Calculated properties

| compound | space group | system | lab value | method | result |
|---|---|---|---|---|---|
| rock-salt lead selenide | Fm3̄m | - | band gap = 0.27 eV (cubic, 300 K) | AM05 | theoretical largest energy gap near the Fermi level 0.210 eV; theoretical electronic gap between occupied and empty levels 0.210 eV |
| ordered Sn₀.₂Si₀.₈C | I4̄ | P(C) (next to 4 Si), on 1 of 20 sublattice sites | - | DFT-PBE | theoretical largest energy gap near the Fermi level 1.444 eV; theoretical electronic gap between occupied and empty levels 0.000 eV |
| ordered HgS₀.₅Te₀.₅ | P6₃mc | - | - | PBE0 | theoretical largest energy gap near the Fermi level 0.635 eV; theoretical electronic gap between occupied and empty levels 0.635 eV |
| GeHfO₈Sn₂ | Cmm2 | - | - | hybrid DFT (HSE06) | theoretical largest energy gap near the Fermi level 3.209 eV; theoretical electronic gap between occupied and empty levels 3.209 eV |
| BP (boron phosphide) | I4̄m2 | P(B)⁰, +1.5% biaxial strain in the (001) plane, 32-atom supercell | undoped BP (adamantine, F-43m): band gap = 2.0 eV (300 K) | DFT-PBE | theoretical largest energy gap near the Fermi level 0.486 eV; theoretical electronic gap between occupied and empty levels 0.000 eV |
| wurtzite boron nitride | - | V(N)⁰, 36-atom simulation cell | undoped BN (phase not stated): band gap = 5.9 eV (298 K) | hybrid DFT (HSE06) | theoretical largest energy gap near the Fermi level 3.586 eV; theoretical electronic gap between occupied and empty levels 0.706 eV; net μ_spin per cell 1 Bohr magnetons; maximum local spin moment 0.201 Bohr magnetons |
| ordered Mg₀.₅Zn₀.₅F₂ | Cmmm | -2% (001) epitaxial strain, {001} in tetragonal indexing | - | HSE06@PBE | theoretical largest energy gap near the Fermi level 7.266 eV; theoretical electronic gap between occupied and empty levels 7.266 eV |
| AgI (silver iodide) | I4̄m2 | V(I)⁰, +3% biaxial strain in the (001) plane, 32-atom supercell | undoped AgI (wurtzite, P63mc): band gap = 2.8 eV (300 K) | DFT (r2SCAN) | theoretical largest energy gap near the Fermi level 1.672 eV; theoretical electronic gap between occupied and empty levels 0.000 eV |